First-principles data

When Mg3SnTe4 (space group P4/mmm) is calculated with PET-OMat-S (machine-learned potential), the formation energy per atom is -0.66 eV/atom.

When GaAsSSe3 (space group P1, no. 1) is calculated with PBEsol, the density is 4.541 g/cm3, the mean NN distance is 2.296 Å, the a-axis length is 5.531 Å, the b is 5.607 Å, the c-axis length is 6.194 Å and the avg. NN distance at the Ga site (4 neighbors) is 2.391 Å.

We ran r²SCAN on Ti3Cu4 (space group I4/mmm) (-1% uniaxial strain along [001]) and found that its net magnetization is 0.06 Bohr magnetons per atom.

We ran BLYP on BaYF5 (space group P4/mmm) (-1.5% biaxial strain in the (001) plane) and found that its calculated smallest valence-to-conduction band gap at the same k-point is 6.471 eV.

When ScHfZr3 (space group Cm) (+2.4% biaxial strain in the (001) plane, other dimensions held) is calculated with PBEsol (remark: without LO-TO splitting), the highest phonon wavenumber at q = 0 (without LO–TO splitting) is 186 cm^-1.

When AuTiZr2 (space group P4/mmm, no. 123) (constrained to the Zr2TiCu lattice) is calculated with HSE06, the mean density of states in a window of roughly ±0.2 eV centred on E_F is 0.632 states/eV per atom.

When L12 Ni3Mn (space group Pm-3m, no. 221) ((001)-plane biaxial strain: +1.6%) is calculated with r²SCAN, the net magnetization is 1.40 Bohr magnetons per atom. In experiments on unstrained Ni3Mn (Cu3Au(L1_2) type, ordered, Pm-3m), the saturation moment per atom is 1.1 μB (extrapolated to 0 K, highest reported value).

We ran PBEsol on HfTa2Nb2 (space group P-1) and found that its mean density of states in a window of roughly ±0.4 eV centred on E_F is 1.353 states/eV per atom and its ω_max(Γ) of the simulation cell is 178.7 cm^-1.